Al3Co, slab cut parallel to the (111) plane, ~11 Å thick, outermost Al replaced by Sb | DFT (LDA) | E_vac − EF 3.90 eV
WMoGe2Si2 (Cm), (010) surface, 8.2 Å film | DFT (PBE) | nearest-neighbor distance averaged over all atoms 2.594 angstrom | slab thickness between the outermost nuclei 6.773 angstrom | separation of the closest pair of atoms 2.520 angstrom